Simulation summary

ordered Ba₀.₇₅Ca₀.₂₅ (space group P4/mmm, No. 123); PET-OMAD-S (machine-learned potential); E_form 0.0 eV per atom
ScPt4Au (space group F-43m); DFT-LDA (remark: doubtful: it includes the strain energy of another functional's geometry); E_form -0.5 eV per atom